First-principles data

When Y6AgS4 (Cmcm) is calculated with r2SCAN, the ω_p is 2.61 eV, the rms band velocity at the Fermi level is 3.48 ×10⁵ m/s, the ρλ is 28.0 ×10⁻¹⁶ Ω m², the ω_p,min is 1.88 eV, the maximum plasma frequency is 3.06 eV and the ρλ product along the best axis is 20.9 ×10⁻¹⁶ Ω m².